Calculated properties

SiGeS2Se2 (space group Imma, #74) | SCAN (remark: doubtful: it includes the strain energy of another functional's geometry) | ΔE_mix vs. Cmmm SiSSe and Cmmm GeSSe -0.014 meV/atom